Calculated properties

* a (111) superlattice of perovskite SrTiO3 and BaTiO3, 1 and 3 cation planes in turn, stress-free, space group R3m, pseudocubic axes a ≤ b ≤ c: r2SCAN+rVV10 (remark: this method missed its lab check; the cell is polar, so this may be a frozen ferroelectric's response; omits the quantum motion that keeps real SrTiO3 non-polar) soft-mode share of the ionic permittivity along a 0.29, soft-mode share of the ionic permittivity along b 0.29
* BaSnO3 crystallized in a perovskite lattice, (111) film, +2% epitaxial strain, R-3c structure, pseudocubic cell with a ≤ b ≤ c: PBEsol (remark: the same calculation in r2SCAN+rVV10 missed its lab check; functionals give different space groups; the gap is narrow, which makes responses unsure; r2SCAN+rVV10 missed a lab check of how strain shifts anatase's soft mode) soft-mode share of the ionic permittivity along a 0.26, soft-mode share of the ionic permittivity along b 0.26
* Ruddlesden-Popper Ca3Ti2O7, (001) film at 0% biaxial strain, space group Cmc21, the ideal Ruddlesden-Popper cell's axes a ≤ b: r2SCAN+rVV10 (remark: this method missed its lab check; the cell is polar, so this may be a frozen ferroelectric's response; r2SCAN+rVV10 missed a lab check of how strain shifts anatase's soft mode) soft-mode share of the ionic permittivity along a 0.63, soft-mode share of the ionic permittivity along b 0.63
* BaTiO3 crystallized in a perovskite lattice, (111) film, in-plane biaxial strain of 0%, s.g. Cm, pseudocubic lattice vectors a ≤ b ≤ c: r2SCAN+rVV10 (remark: this method missed its lab check; functionals give different space groups; the cell is polar, so this may be a frozen ferroelectric's response; r2SCAN+rVV10 missed a lab check of how strain shifts anatase's soft mode) soft-mode share of the ionic permittivity along a 0.26, soft-mode share of the ionic permittivity along b 0.24, soft-mode share of the ionic permittivity along c 0.24